Calculated properties

HSE06 gives ScGaTi₄Nb₂O₁₆ (#3) a calculated bandgap energy of 4.00 eV.
PBEsol predicts that La₂YMg₂ (#139) has a calculated bandgap energy of 0.00 eV.
HSE06 gives Nd(NO₃)(OH)₂ (#2) (remark: 4f levels left out) a calculated bandgap energy of 5.44 eV.
DD-r2SCANH with spin-orbit coupling predicts that Na2Sn2S3 (Cm) has a calculated bandgap energy of 2.29 eV.
HSE06 gives HgSn2Ge4SiAs2 (I-4m2) a calculated bandgap energy of 0.00 eV.
r2SCAN+rVV10 predicts that CsLiSiTe₃ (#20) has a calculated bandgap energy of 1.88 eV.
HSE06 predicts that vysotskite (PdS) has a calculated bandgap energy of 0.86 eV. Measurements on PdS (P42/m) find a band gap of 1.6 eV.
HSE06 gives GaP (#136) a calculated bandgap energy of 1.86 eV. Experimentally, GaP (F-43m) has a band gap of 2.24 eV (p-type).
r2SCAN gives Ba₃BiN₆ (#200) a calculated bandgap energy of 0.00 eV.
HSE06 predicts that CuAuO3 (Cc) has a calculated bandgap energy of 1.78 eV.
r2SCAN gives CrMoN₄ (#187) a calculated bandgap energy of 0.21 eV.
r2SCAN predicts that Tl2AgAl3Si3O12 (Cc) has a calculated bandgap energy of 3.69 eV.